First-principles data

TaON in I41md was studied in HSE06+D3, where its enthalpy of formation equals -1.92 eV per atom.
Within r2SCAN+D4, LuBi3O6 in R3 is found to have a computed VBM–CBM gap of 2.63 eV.
stibiotantalite (TaSbO4) was studied in r2SCAN, where its net magnetization equals 0.00 μB/atom.
hexagonal YIrP in P63/mmc, No. 194 was studied in r2SCAN, where its mass per unit volume equals 9.15 g cm⁻³, its decomposition energy (negative if stable) equals 41 meV atom⁻¹, its cohesive energy equals 6.20 eV per atom and its density of states at the Fermi level equals 0.57 per eV per atom.
hexagonal LuMgAl in P-62m, No. 189 was studied in r2SCAN, where its V/N equals 22.4 A^3/atom.
Hf2InN in P63/mmc was studied in r2SCAN, where its net magnetization equals 0.00 μB/atom.
hexagonal ordered W0.5Mo0.5Te2 in P-6m2, No. 187 (start: r²SCAN) was studied in G0W0 from r2SCAN, where its G0W0-corrected r2SCAN minimum direct band gap equals 1.30 eV and its lowest direct bandgap relative to the fundamental bandgap (one-shot GW from r2SCAN) equals 0.18 eV.
Within r2SCAN, of the electrons alone, tetragonal KF3 in I4/mcm, No. 140 is found to have a birefringence magnitude of 0.360 and a RI of 1.579.
Within r2SCAN+rVV10, monoclinic antimony(III) oxide fluoride in P21, No. 4 is found to have an enthalpy of formation of -1.90 eV per atom.
Within HSE06, cubic lithium iron dioxide in Fd-3m, No. 227 is found to have a computed VBM–CBM gap of 2.32 eV.
trigonal ordered BSe0.5S0.5 in P3m1, No. 156 was studied in r2SCAN, where its V/N equals 16.0 A^3/atom.
Within HSE06, monoclinic Ra2Pb(BO3)2 in C2/m, No. 12 is found to have a computed VBM–CBM gap of 3.97 eV.
Within HSE06, hexagonal ScAuGe in P63mc, No. 186 is found to have a computed VBM–CBM gap of 0.00 eV.
Within r2SCAN, rhombohedral BaSrNF in R3m, No. 160 is found to have a mass per unit volume of 5.15 g cm⁻³, a decomposition energy (negative if stable) of 5 meV atom⁻¹ and a cohesive energy of 4.39 eV per atom.
rhombohedral ordered NaCaBr1.5Cl1.5 in R3, No. 146 was studied in a switching path (energies and Berry phases in r2SCAN), where its intrinsic coercive electric field Ec equals 17.5 MV/cm.
Within HSE06, LaBiS3 in P21/m is found to have a computed VBM–CBM gap of 2.23 eV.
Within LDA, WO3 in R3c is found to have a mass per unit volume of 7.29 g cm⁻³. When WO3 (P21/c) is measured, the density is 7.16 g/cm³ (specific gravity).
tetragonal Ce2BiN2 in I4/mmm, No. 139 was studied in r2SCAN, where its V/N equals 21.7 A^3/atom.
Within r2SCAN+rVV10, K2NiF4-type Sr2ZrO4 is found to have a V/N of 15.3 A^3/atom.
hexagonal Ti4AlC2P in P-6m2, No. 187 was studied in PBEsol, where its enthalpy of formation equals -0.91 eV per atom.
Within r2SCAN+D4, Lu2SiCl2 in R-3m is found to have a net magnetization of 0.00 μB/atom.
monoclinic ordered ZnGe0.5Si0.5N2 in Pc, No. 7 was studied in r2SCAN+rVV10, where its net magnetization equals 0.00 μB/atom.
tetragonal LiCdPS4 in I-4, No. 82 was studied in r2SCAN+rVV10, where its V/N equals 23.0 A^3/atom.
Within phonons alone in PBEsol, at 300 K, LiMg2Ag in Fm-3m is found to have a 300 K mean free path of conduction electrons of 20.8 nm.